hexagonal Ta₂CrB₆ (tantalum chromium boride) [P6/mmm], Al substitutional on B (site 1 of 2), substitution level 1/24 by GGA-PBEsol → energy of substitution 4.55 eV
HfAu5Zn4 [P4/mmm], Ga substituting for Zn (site 1 of 2), 1 in 16 by r²SCAN → energy of substitution 0.30 eV